DFT results

At the r²SCAN level, YAgSeS (P3m1) (-0.5% biaxial strain in the (0001) plane) shows a lowest q = 0 optical phonon frequency ν_opt (minus sign if imaginary) of 11.95 cm^-1, a direction-averaged optical dielectric constant of 6.638, an orientationally averaged refractive index in the long-wavelength limit of 2.576 and a birefringence n_∥ − n_⊥ relative to the optic axis of 0.002.
At the HSEsol+SOC level, orthorhombic TaV3CN (Imm2) (using the TaMo3CN cell parameters) shows a DOS near E_F (about ±0.2 eV) of 0.670 states/eV per atom.
At the r2SCAN+SOC level, orthorhombic HfMoN2 (Pmma) shows a formation energy of -1.13 eV/atom.
At the optB88-vdW level, tetragonal MgNb2Si2 (P4/mbm) shows a DOS near E_F (about ±0.2 eV) of 0.642 states/eV per atom.
According to optB88-vdW, orthorhombic CaAu2Si2 (Fmmm) has a calculated electronic band gap of 0.00 eV.
According to r²SCAN, rhombohedral Zn2TiSnO6 (R3) has a volume per atom of 10.9 Å³/atom.
According to GGA-PBEsol, trigonal Ga4Bi2AsSb (P3m1) has a volume per atom of 28.5 Å³/atom.
At the AM05 level, hexagonal AuCd5 (P-62m) shows a DOS near E_F (about ±0.2 eV) of 0.204 states/eV per atom.
At the MS0 level, monoclinic Cs2HfCl2I4 (C2/m) (remark: doubtful) shows a hole effective mass (harmonic mean over directions) of 1.593 m_0.
According to r²SCAN, trigonal CsKLiInCl6 (P3m1) has a hole effective mass (harmonic mean over directions) of 1.843 m_0.
At the r²SCAN level, cubic Cs2AuCl (Fm-3m) shows an electron effective mass m* of 0.44 m_0.
At the HSE level, rhombohedral Cd2HgBe2S5 (R3m) shows a calculated direct band gap of 2.006 eV.
At the SOGGA level, tetragonal LaMo5 (P4/mmm) shows a volume per atom of 17.4 Å³/atom.
According to GGA-PBEsol, hexagonal HfRhPt (P6_3/mmc) has a formation energy of -0.92 eV/atom.
According to DFT-LDA, tetragonal LaCuAl5 (P4/mmm) has a volume per atom of 18.5 Å³/atom.
At the r²SCAN level, rhombohedral AuBiS2 (R-3m) (+0.75% biaxial strain parallel to (0001)) shows a strain energy of 0.498 meV/atom and an average in-plane normal stress (+ tensile, − compressive) of 0.371 GPa.